Calculated properties

Compound  Symmetry  Method  Result
orthorhombic La3AcO4Cl4  Pmm2  r²SCAN  electron effective mass along the a axis 0.68 mₑ; electron m* (∥ b) 0.68 mₑ; electron effective mass along the c axis 1.2 mₑ
monoclinic C10H4Br2N4S4  P21/c  r2SCAN+rVV10  electron effective mass along the c axis 0.98 mₑ; electron m* (∥ b) 1.9 mₑ
triclinic Cr(NH3)4(OH)Cl2·2H2O  P-1  r2SCAN+U+rVV10  electron effective mass at 4° from the c axis 4.2 mₑ; electron effective mass in a direction tilted 13 degrees from the a axis 10 mₑ
monoclinic Na3PaGe2Te6  C2/m  r2SCAN+rVV10  electron effective mass along the a axis 31 mₑ; electron m* (∥ b) 32 mₑ